Formula	Symmetry	Method	Reflectivity at 450 nm [%]	Reflectivity at 550 nm [%]	Reflectivity at 633 nm [%]	Reflectivity at 650 nm [%]
orthorhombic Ag5F	Cmmm	r²SCAN	37	51	69	71
tetragonal Rh3MoV2	P4/mmm	r²SCAN	66	67	66	65
orthorhombic Au6Ag6Ba	Immm	r²SCAN	52	72	75	75
orthorhombic In2AuAg3	Cmmm	r²SCAN	77	81	83	83
rhombohedral GaAuAg2Y4	R-3m	r²SCAN	41	43	44	45
tetragonal Cu6PdNi	P4/mmm	r²SCAN	59	62	65	66
rhombohedral Y8As3TeSe4	R-3m	r²SCAN+rVV10	22	15	11	16
La4Ag3In	R-3m	r²SCAN	49	54	52	53
tetragonal ZnAgBa2	P4/mmm	r²SCAN	49	36	41	46
tetragonal Nb4KO6	P4/mmm	r²SCAN	39	41	42	41
tetragonal ZnHfGe	P4/nmm	r²SCAN	56	50	48	48
skutterudite Ru4LaP12	-	r²SCAN	46	45	44	43